When AlAgMg (Cmcm) is calculated with PET-OMAD-S (machine-learned potential), the G$_{VRH}$ is 35.86 GPa, the polycrystalline Young's modulus (Hill) is 91.87 GPa, the Hill-averaged Poisson ratio is 0.281, the polycrystalline longitudinal sound velocity is 4.938 km s⁻¹, the transverse sound velocity v$_t$ of the polycrystalline aggregate is 2.725 km s⁻¹ and the θ$_D$ from the mean sound velocity is 343.4 K.